DFT results

We ran rSCAN on monoclinic Nb1 O8 Ti2 W1 (space group Cm, no. 8) (remark: doubtful: it includes the strain energy of another functional's geometry) and found that its energy of mixing from WTiO4 and NbTiO4 in the Cm structure is -16.41 meV/atom.